compound & case & method & remark & result \\
\hline
aqueous-phase HF$_2$⁻ attack cleaving the Ti–N linkage of the Ti(OH)$_3$-NH$_2$ cluster representing an oxidized titanium nitride surface & 3 extra explicit H2O, [etchant] = 1 M, incoming ligand coordinates to the metal first & ωB97M-V/C-PCM//B3LYP-D4 & this method missed its lab check; the change with temperature is unreliable; the metal has fewer neighbors than in many solids, so may react far more easily than its film; the metal may hold too few waters; ωB97M-V's barriers on metals are below measured ones & log10 of the Eyring rate per bond in s⁻¹ (80 °C, 1 mol/L of etchant) 10.3 \\
Si–Ge bond-breaking step in the wet etching of SiGe (modeled by the SiH$_2$(GeH$_3$)-GeH$_3$ cluster) by aqueous HF with acetic acid & with 3 extra water molecules treated explicitly, 1 mol L⁻¹ preassembled etchant, via an associative pathway & LC-ωPBE-D3(BJ)/SMD//B3LYP-D4 & this method missed its lab check; the change with temperature is unreliable; ωB97M-V's barriers for Ge and SiGe are far above those from measured etch rates & log10 of the Eyring rate per bond in s⁻¹ (80 °C, 1 mol/L of preassociated etchant) -5.0 \\
the aqueous cleavage of the Ge-H bond of GeH(SiH3)2-H (a cluster model of SiGe) by F⁻ & 3 further explicit waters, etchant at 1 mol/L, direct path with no adduct & r2SCAN-D4/SMD//B3LYP-D4 & this method missed its lab check; the change with temperature is unreliable; ωB97M-V's barriers for Ge and SiGe are far above those from measured etch rates & log10 of the Eyring rate per bond in s⁻¹ (80 °C, 1 mol/L of etchant) -15.1 \\
the aqueous cleavage of the Ge-H bond of GeH(GeH3)2-H (a cluster model of germanium) by water (helped by F⁻) & 3 further explicit waters, etchant at 1 mol/L, direct path with no adduct & LC-ωPBE-D3(BJ)/SMD//B3LYP-D4 & this method missed its lab check; the change with temperature is unreliable; ωB97M-V's barriers for Ge and SiGe are far above those from measured etch rates & log10 of the Eyring rate per bond in s⁻¹ (80 °C, 1 mol/L of etchant) -12.6 \\
F⁻-induced Si–O bond scission in Si(OSiH$_3$)$_2$(CH$_3$)–OSiH$_3$ (low-k SiCOH cluster model) in aqueous solution & extra explicit waters: 3, etchant: 1 M, mechanism: associative & DLPNO-CCSD(T)/CBS//B3LYP-D4 plus ωB97M-V/SMD solvation & this method missed its lab check; the change with temperature is unreliable & log10 of the Eyring rate per bond in s⁻¹ (80 °C, 1 mol/L of etchant) -1.9 \\
the aqueous cleavage of the Si-N bond of Si(NHSiH3)2(NH2)-NH2 (a cluster model of silicon nitride) by acid hydrolysis with H3O⁺ & 3 further explicit waters, etchant at 1 mol/L, associative path & r2SCAN-D4/SMD//B3LYP-D4 & this method missed its lab check; the change with temperature is unreliable; the vibrations don't confirm a saddle; ωB97M-V's Si-N barriers are far below those from measured etch rates & log10 of the Eyring rate per bond in s⁻¹ (80 °C, 1 mol/L of etchant) 9.0; log10 of the Eyring rate per bond in s⁻¹ (160 °C, 1 mol/L of etchant) 8.9 \\
the aqueous cleavage of the Si-O bond of Si(OH)F2-OSi(OH)3 (a cluster model of SiO2) by OH⁻ & 3 further explicit waters, etchant at 1 mol/L, associative path & PBE0-D3(BJ)/SMD//B3LYP-D4 & this method missed its lab check; the change with temperature is unreliable & log10 of the Eyring rate per bond in s⁻¹ (80 °C, 1 mol/L of etchant) 5.1 \\
aqueous cleavage of the Si-N bond of SiF3-N(SiH3)2 (a cluster model of silicon nitride) by HO2⁻ (keeping its O-O bond) & extra explicit waters: 3, etchant: 1 M, mechanism: associative & ωB97M-V/C-PCM//B3LYP-D4 & this method missed its lab check; the change with temperature is unreliable; ωB97M-V's Si-N barriers are far below those from measured etch rates & log10 of the Eyring rate per bond in s⁻¹ (80 °C, 1 mol/L of etchant) 0.9 \\